First-principles data

Within r2SCAN+D3(BJ), Mo2SSeTe2 [C2/m, #12] (remark: doubtful) is found to have a mean electron effective mass of 0.68 m_e.
Within PBEsol, Rb$_2$KOCl [Cmcm] is found to have a mean electron effective mass of 0.38 m_e.